Simulation summary

1. tetragonal AgTl₂Rb₃O₂S (P4̄m2, no. 115): MS0 (remark: doubtful: the cell and its end members may not have kept one structure) energy of mixing from Rb5AgO2S and Tl5AgO2S in the P4/mmm structure -13.08 meV/atom
2. tetragonal PtTi₂ScN (I4/mcm, no. 140), neutral V_Pt center, vs. pure elements, 30 atoms/cell: MS-B86bl (remark: doubtful: it includes the strain energy of another functional's geometry) defect formation energy 4.34 eV
3. tetragonal Ti₅CN₄(1 1 0) surface (I4/mmm, no. 139), 8.4 Å slab: r2SCAN+rVV10 work function 3.00 eV
4. monoclinic Sc₄S₅Se(0 1 0) surface (C2/m, no. 12), 7.4 Å slab: r²SCAN ionization energy 6.30 eV